Computed values

Cu2Ir [C2/m] by MS1 => heat of formation 0.20 eV atom⁻¹
A15 SiTa3 [Pm-3n] by PBEsol => heat of formation -0.31 eV atom⁻¹; vs experiment: SiTa3 (P42/n): formation enthalpy = -154 kJ/mol (298 K)
S6SrTa2 [P-31m] by PBEsol => heat of formation -1.20 eV atom⁻¹
Ni2Ge (dinickel germanide) [P6_3/mmc] by r2SCAN => heat of formation -0.23 eV atom⁻¹; vs experiment: Ni2Ge (Pnma): formation enthalpy = -110.1 kJ/mol, or -0.3804 eV/atom
CoNi3Si8 [Cmmm] by SOGGA => heat of formation -0.58 eV atom⁻¹
Ge2Si2Ti3V [Pm] by LDA (remark: doubtful: it includes the strain energy of another functional's geometry) => heat of formation -0.63 eV atom⁻¹
C2N2TaV3 [P3m1] by MS0 (remark: doubtful: it includes the strain energy of another functional's geometry) => heat of formation -0.56 eV atom⁻¹
rhombohedral AlBiO3 [R3c] by LAK (remark: doubtful: it includes the strain energy of another functional's geometry) => heat of formation -2.28 eV atom⁻¹